{"formula": "BaCuLaTe3", "sg": "Pnma, #62", "xc": "r2SCAN meta-GGA", "ΔEf [eV atom⁻¹]": -1.54}
{"formula": "As6BiK3Se12", "sg": "P-3, #147", "xc": "r2SCAN meta-GGA", "ΔEf [eV atom⁻¹]": -0.51}